Crystal & Symmetry & System & Method & Remark & Result \\
\hline
orthorhombic Pt2Fe9Ge & Cmmm & uniaxial strain ∥ [100]: -1.5% & PET-OMat-S (machine-learned potential) & - & ΔE vs. the undeformed cell 0.788 meV/atom; uniaxial stress (+ tensile, − compressive) -1.433 GPa \\
orthorhombic VNa3Sb2Cl2 & Fmm2 & - & GGA-PBE & doubtful & near-Fermi-level density of states (DOS, window half-width ≈ 0.2 eV) 0.187 states/eV per atom; spin polarisation of the electronic states near the Fermi level 54.53 % \\
tetragonal In2NiO4 & I4/mmm & - & WC & - & near-Fermi-level density of states (DOS, window half-width ≈ 0.2 eV) 0.254 states/eV per atom; spin polarisation of the electronic states near the Fermi level -32.35 %; largest local magnetic moment (spin contribution) 0.446 Bohr magnetons \\
SrAl2ZrO6 & R32 & at 4 GPa & GGA-PBE & - & calculated electronic band gap 3.6 eV \\